Computed values

1. unsupported 6-cation-layer (001) slab cleaved from ferroelectric o-HfO$_{2}$ (Pca21), polar axis [001], (1×2) surface cell of 52 Å² with 3 × (OH⁻ adsorbed on the P+ surface, H⁺ on the P− surface): r²SCAN+rVV10 (remark: not checked against measurements) polar displacement in the film's middle as a share of the bulk's (along the bulk's direction) 164 %, polar displacement of the cations relative to the anions in the film's middle (in-plane magnitude) 0.041 Å, polar displacement of the cations relative to the anions in the film's middle (toward the positive face) 0.471 Å
2. the gas-phase reaction [InEt3]2 → 2 InEt3: ωB97M-V//PBE0-D3(BJ) (remark: the dimer is a loose pair) dissociation enthalpy at 298 K 50.0 kJ/mol, Gibbs energy of reaction at 298 K and 1 bar -15 kJ/mol, Gibbs energy of reaction at 500 K and 1 bar -59 kJ/mol, Gibbs energy of reaction at 700 K and 1 bar -101 kJ/mol
3. dissociation of MnH(CO)5⁻ into Mn(CO)5⁻ and H in the gas phase: ωB97M-V//ωB97X-D3(BJ) (remark: not checked against measurements; far from the other functionals; the double hybrid and the other functionals disagree) dissociation energy at 0 K 0.89 eV
4. gaseous VS2, name: vanadium disulfide: ωB97X-D3(BJ) zero-point energy 0.087 eV
5. gaseous V(NH2)2, name: diamidovanadium: B2GP-PLYP-D3(BJ)//ωB97X-D3(BJ) (remark: not checked against measurements) adiabatic ionization energy 6.88 eV, vertical electron affinity 0.12 eV
6. gas-phase reaction BHEt2 → BHEt + Et: ωB97M(2)//PBE0-D3(BJ) (remark: not checked against measurements) bond dissociation enthalpy at 298 K 425.6 kJ/mol
7. NaPd$_{3}$O$_{4}$ (space group Pm$\bar{3}$n, #223), r²SCAN geometry: r²SCAN + Boltzmann transport with a constant mean free path (remark: this method missed its lab check; the bands' parts of the mean Hall coefficient nearly cancel, so unequal scattering could change even its sign) apparent carrier density from the size of the mean Hall coefficient at 295 K 8.64 ×10²² cm⁻³, Hall mobility at 295 K per nm of mean free path 0.339 cm²/(V s)
8. (101) face of alpha-cristobalite SiO$_{2}$ carrying 4.9 hydroxyls per square nanometre as single silanols, C atom (in a molecule with no bond to the surface; bonded to 2 H and 2 C) of intact adsorbed (3-aminopropyl)triethoxysilane, coverage 0.61 × 10¹⁴ cm⁻²: HSE06 ΔSCF on r²SCAN+rVV10 geometries (remark: not checked against measurements) core-level C 1s binding-energy shift (relative to C bonded to 2 H and 2 C in gaseous APTES) 0.45 eV
9. InGaZnO$_{4}$ in a low-density amorphous state at 4.75 g/cm³, In atom (bonded to 5 O; 2.88 Å from the defect) at an O vacancy (charge +2; the missing O was bonded to 3 In; nearest metals In at 2.4 Å, In at 2.6 Å, In at 2.9 Å, Zn at 3.1 Å and In at 4.0 Å): HSE06 on r²SCAN geometries (remark: such values missed their lab check, which had only other elements; a learned potential made the glass) quadrupole coupling C_Q of ¹¹⁵In 432 MHz
10. 4H-silicon carbide (space group P6$_{3}$mc, #186), point defect Cl$_{C}$, 4H polytype, charge 0, spin 1/2, on the hexagonal site of C, about Cs symmetry, nucleus: Si with 3 C at 1.83 Å, 1 Cl at 2.51 Å and 3 Si at 2.63 to 2.64 Å, with the most spin: HSE06 (remark: the isotropic part lacks core polarization) isotropic ²⁹Si hyperfine coupling a -146 MHz, axial ²⁹Si hyperfine coupling b (A∥ = a + 2b) -47.0 MHz
11. V_N defect in the interface region of Si$_{3}$N$_{4}$ on Si(001), layer: amorphous Si$_{3}$N$_{4}$, distance from interface 1: 0.3 Å, bonded atoms: 3 Si: HSE06 (remark: one site in one model) net spin moment (charge state +1) 0.00 μB, shortest distance across the vacancy, Si-Si (charge state +1) 3.06 Å
12. fcc aluminum: RPBE (remark: not checked against measurements) product ρλ of resistivity and mean free path (constant mean free path) 5.09 ×10⁻¹⁶ Ω m²
13. bare Cu(111) substrate, ordered monolayer of the alcohol C4H10O (R-OH → RO* + ½ H2, R = butyl), coverage 3.64 molecules nm⁻², 1 per surface cell: r²SCAN+rVV10 on rev-vdW-DF2 geometries (remark: not checked against measurements) reaction energy per molecule (from the uncoated surface and the gas, negative if favourable) -0.72 eV, work function of the uncoated surface 4.95 eV
14. Σ15 (5-12)[11-2] symmetric tilt grain boundary in rock-salt TiN: PBEsol + Landauer transport (remark: the same calculation in r2SCAN missed its lab check on pure metals' clean boundaries) specific resistance 2.29 fΩ m², mean electron reflection probability 73.7 %, Landauer conductance per area 0.3215 ×10¹⁵ S/m²
15. V_O–S complex near the a-SiO$_{2}$/a-InGaZnO$_{4}$ interface, 1.2 angstroms inside the InGaZnO$_{4}$ (amorphous) from interface 2: HISS (remark: one site in one model; shallow levels aren't counted) stable charge across the gap of amorphous InGaZnO4 0.00 e
16. reaction intermediate for Si–Ge bond cleavage by OH⁻ in the SiGe cluster model SiH(GeH$_{3}$)(SiH$_{3}$)-GeH$_{3}$ in aqueous solution, 3 further explicit waters, etchant at 1 mol/L, direct path with no adduct; at this point: with the bond broken and a new group on the center: B3LYP-D4/C-PCM Si-Ge distance (bond to the leaving group) 4.127 Å, Si-O distance (new bond) 1.677 Å, angle between the new bond and the bond to the leaving group 48 degrees